Simulation summary

At the LAK on r2SCAN geometries level, an O atom (bonded to 2 In and 2 Ga; 3.43 Å from the defect) at interstitial H (charge +1; as a hydroxyl; nearest metals In at 2.5 Å, Ga at 2.6 Å, Ga at 2.7 Å, Zn at 2.7 Å and In at 3.0 Å) in amorphous InGaZnO4 (remark: such values missed their lab check; a learned potential made the glass) shows an electric quadrupole coupling constant C_Q of the O-17 nucleus of -2.12 MHz.
According to HSE06 on r2SCAN geometries, an O atom (bonded to 4 In; 3.93 Å from the defect) at an O vacancy holding one H (charge -1; as H on metal; the missing O was bonded to 4 In; nearest metals In at 1.7 Å, In at 1.9 Å, In at 2.2 Å, In at 3.1 Å and In at 3.7 Å) in amorphous indium gallium zinc oxide with an atomic ratio of In:Ga:Zn = 10:1:1 (remark: such values missed their lab check; a learned potential made the glass; it may ionize in a larger cell; metals trap two of the electrons, and in HSE06 such forms are almost never as stable as charge +1) has an electric quadrupole coupling constant C_Q of the O-17 nucleus of 1.88 MHz.